First-principles data

At the PET-OMat-S (machine-learned potential) level, RuNi₂Si₆(110) surface [No. 71] (thickness t = 6.3 Å) shows an E_surf of 1.2 J/m^2. According to PBEsol, BiSb(112̄0) surface [No. 160] (thickness t = 6.7 Å) has an E_surf of 0.5 J/m^2. At the PET-OMAD-S (machine-learned potential) level, the (110) surface of tetragonal GeS2 [I-42d] (7.9 Å film) shows an E_surf of 0.6 J/m^2. According to AM05, InN(112̄0) surface (thickness t = 9.0 Å) (remark: doubtful: it includes the strain energy of another functional's geometry) has an E_surf of 1.3 J/m^2. At the vdW-DF level, YPb₂VO₆(010) surface [No. 38] (thickness t = 12.4 Å) (remark: doubtful: it includes the strain energy of another functional's geometry) shows an E_surf of 0.6 J/m^2. At the PBEsol level, PtCu₃(010) surface [No. 12] (thickness t = 5.4 Å) shows an E_surf of 2.1 J/m^2. According to PET-OMat-S (machine-learned potential), MoP(112̄0) surface [No. 187] (thickness t = 8.0 Å) has an E_surf of 2.3 J/m^2. At the PBE level, hcp Mg(0001) surface [No. 194] (thickness t = 10.3 Å) (remark: doubtful: it includes the strain energy of another functional's geometry) shows an E_surf of 0.6 J/m^2. In the lab, Mg (P63/mmc) shows a mean surface energy of 0.79 J/m². According to PBEsol, ZrTiN₂(110) surface [No. 123] (thickness t = 6.7 Å) (remark: doubtful: it includes the strain energy of another functional's geometry) has an E_surf of 1.6 J/m^2. At the PBEsol level, LuAl₃(0001) surface [No. 194] (thickness t = 9.2 Å) shows an E_surf of 1.4 J/m^2. According to PBEsol, the (100) surface of OsS2 [Pnnm] (4.5 Å film) has an E_surf of 2.4 J/m^2. According to SevenNet-l3i5 (machine-learned potential), the (010) surface of Al2B2As3Sb [Cm] (7.4 Å film) has an E_surf of 0.6 J/m^2.